cubic H4 Mg1 Na2 (space group Fd$\bar{3}$m) by r2SCAN -> magnetic moment per atom 0.0 μB/atom
trigonal C1 Ga1 Nb1 Sc1 (space group P$\bar{3}$m1) by r2SCAN -> magnetic moment per atom 0.0 μB/atom
trigonal ordered TaSe$_{0.5}$S$_{1.5}$ (space group P$\bar{3}$m1) by r2SCAN -> magnetic moment per atom 0.0 μB/atom
orthorhombic Au1 La3 (space group Cmcm) by r2SCAN -> magnetic moment per atom 0.0 μB/atom
Nd2Ti2O5Se2 (space group C2/m) by r2SCAN (remark: 4f moments left out) -> magnetic moment per atom 0.0 μB/atom
orthorhombic As1 Cd1 P1 (space group I2$_1$2$_1$2$_1$) by r2SCAN -> magnetic moment per atom 0.0 μB/atom
Li2PtN (space group P-3m1) by r2SCAN -> magnetic moment per atom 0.0 μB/atom
monoclinic B1 Ge2 O7 Si1 (space group P2) by r2SCAN+rVV10 -> magnetic moment per atom 0.0 μB/atom
rhombohedral Co1 La2 O6 Zn1 (space group R$\bar{3}$) by r2SCAN+U -> magnetic moment per atom 0.0 μB/atom
tetragonal F6 Li1 V2 (space group P4$_2$/mnm) by r2SCAN+U -> magnetic moment per atom 0.6 μB/atom
YBi2O4Cl (space group P4/mmm) by r2SCAN+rVV10 -> magnetic moment per atom 0.0 μB/atom
tetragonal Ge1 Te1 Ti1 (space group P4/nmm) by optB86b-vdW -> magnetic moment per atom 0.0 μB/atom
rhombohedral Ba1 S3 Tl4 (space group R$\bar{3}$m) by r2SCAN+rVV10 -> magnetic moment per atom 0.0 μB/atom
orthorhombic Na1 Sb1 Te2 (space group Fdd2) by HSE06 -> magnetic moment per atom 0.0 μB/atom
trigonal K2 Pb6 Sc1 (space group P$\bar{3}$m1) by r2SCAN -> magnetic moment per atom 0.0 μB/atom
InPb (space group P4/nmm) by r2SCAN+rVV10 -> magnetic moment per atom 0.0 μB/atom